r2SCAN+U gives kröhnkite-type Na₂Mn(SO₄)₂·2H₂O a bulk modulus of 45 GPa.
r²SCAN predicts that Zr3Ni2Pd2Sb4 (Pm) has a bulk modulus of 113 GPa.
r²SCAN gives SrMg3Ag2 (P6/mmm) a bulk modulus of 43 GPa.
r2SCAN+U predicts that CuCoF₇ (Imma) has a bulk modulus of 33 GPa.